compound, symmetry, case, functional, E_form [eV atom⁻¹]
CuAl0.625Ga0.375Te2, I-42d, randomly mixed alloy, r²SCAN+rVV10, -0.37
CaSr3IrO6, R-3c, randomly mixed alloy, r²SCAN, -2.52